Computed values

Task: estimate the LAK on r2SCAN geometries result for a Ga atom (bonded to 4 O at 1.86 to 1.97 Å) in amorphous InGaZnO4 (cooled at 3 K/ps) (defect-free, quenched sample 5) (remark: such values missed their lab check; a learned potential made the glass; the sign means little, as η is near 1).
Answer: ⁷¹Ga quadrupolar coupling constant C_Q 27.5 MHz